hafnium(IV) silicate [I4_1/amd, No. 141], F-for-O substitution paired with a F-for-O substitution, charge +1, spin 1/2, about C2 symmetry, nucleus: O with 1 Si at 1.63 Å and 2 Hf at 2.19 to 2.24 Å, 1.63 Å from the atom with the most spin, mean of 2 alike; r²SCAN on HSE06 geometries (remark: this charge is never the stable one; in a test radical the isotropic part was over 25% off the all-electron value); ¹⁷O isotropic hyperfine coupling constant: -39.0 MHz; ¹⁷O dipolar hyperfine coupling T (A∥ = a_iso + 2T): -6.56 MHz
isolated Ir adatom at an Co-alloyed B-type step edge on Ir(111) (Co in alternate edge sites); r²SCAN+rVV10 (remark: the adatom is metastable, as it's lower once it enters or rearranges the surface; the added element's arrangement is assumed); energy change on moving from the terrace to the foot of the step: -0.931 eV